Simulation summary

crystal & symmetry & case & theory & remark & net magnetic moment μ [μB/atom] \\
\hline
MnAl & Pm-3m & (110) surface, 6.2 Å film & r2SCAN+rVV10 & - & 1.79 \\
RuFe2Sc3Si3 & #38 & - & OFR2 & - & 0.07 \\
VTiO4 & #119 & - & LDA & - & 0.14 \\
PdCo2Sc3 & #123 & (110) face, 8.9 Å film & LDA & - & 0.00 \\
PtPu2 & #62 & (001) face, 9.2 Å film & PBEsol & - & 3.89 \\
MnKF4 & #14 & (010) face, 3.8 Å film & PBEsol+U & - & 0.67 \\
Co2Fe & I4/mcm & (101) surface, 8.6 Å film & r2SCAN+rVV10 & - & 2.19 \\
Co5Fe & #164 & (10-10) face, 10.2 Å film & HSE12s & doubtful: the cells may differ in a second way, such as a distortion that only some of them made, so their differences needn't come from the stated change & 2.22 \\